Computed values

Compound; Symmetry; System; Theory; Remark; Result; observed
RhPd; P-3m1, no. 164; (10-10) facet, thickness t = 9.4 Å; GGA-PBEsol; -; calculated band gap 0.0 eV; -
GeS2; Fdd2; (010) surface, 15.0 Å film; optPBE-vdW; -; calculated band gap 1.6 eV; bulk GeS2 (amorphous): optical gap 3.15 eV
Co2GaAl; Fm-3m, no. 225; (110) facet, thickness t = 4.0 Å; GGA-PBEsol; -; "density of states within about 0.2 eV of the Fermi level 1.478 states/eV per atom; spin polarisation near the Fermi level -61.02 %; largest spin moment on one atom 0.701 μB"; -
In2Sb4TeSe7; Pm, no. 6; -; DFT-LDA; -; density of states within about 0.4 eV of the Fermi level 0.373 states/eV per atom; -
cerium monoxide (CeO); Fm-3m, no. 225; (001) facet, thickness t = 7.4 Å; HSE; doubtful: it includes the strain energy of another functional's geometry; surface energy 1.1 J/m2; -
MnS6F2; C2/m, no. 12; freestanding sheet, number of layers: 2; PBEsol+DMFT; not the ground state; "largest lasting moment of a d shell in the paramagnet 4.899 μB; largest instantaneous moment of a d shell 4.910 μB"; -
Zr5CN4; Immm, no. 71; (010) facet, thickness t = 9.1 Å; r²SCAN; -; "mean distance to the nearest neighbour 2.200 Å; distance between the film's outermost nuclei 7.025 Å; shortest distance between two atoms 2.080 Å"; -
Hf2CrIn; P4/mmm, no. 123; Sn-on-In substitution, sublattice concentration 1/8; HSE; -; density of states within about 0.4 eV of the Fermi level 0.397 states/eV per atom; -
tetragonal Heusler MnRh2Sb; -; -; r²SCAN+rVV10; -; net magnetic moment 1.1 μB/atom; -
CsSnS3; -; slab model of the (110) surface, thickness ≈ 7 Å, Te substituted for the outermost S; GGA-PBEsol; -; "mean distance to the nearest neighbour 2.571 Å; height between the outermost atoms 7.107 Å; distance from a replaced site to the nearest atom of the rest of the film 2.734 Å"; -
HfNb2MoC4; C2/m, no. 12; (010) facet, thickness t = 7.9 Å; BEEF-vdW; -; work function 4.0 eV; -
TiIr2Co3Al2; P-4m2, no. 115; neutral vacancy on the Co sublattice (8-fold site), 32 atoms per supercell, pure elements as reference; MACE-MPA-0 (machine-learned potential); -; formation energy 1.2 eV; -
BaLaPd2Sb2; P-3m1, no. 164; P-on-Sb substitution, sublattice concentration 1/8; HSE12s; doubtful; density of states within about 0.4 eV of the Fermi level 0.280 states/eV per atom; -
MgCu5; F-43m; -; HSE12; -; density of states within about 0.4 eV of the Fermi level 0.254 states/eV per atom; -
Co2Ni3Pt5Cu6; P1; -; MACE-MPA-0 (machine-learned potential); -; volume 13 Å³/atom; -
MgPd5Zn2; I4/mmm, no. 139; (100) facet, thickness t = 6.1 Å; r²SCAN; doubtful; density of states within about 0.2 eV of the Fermi level 0.308 states/eV per atom; -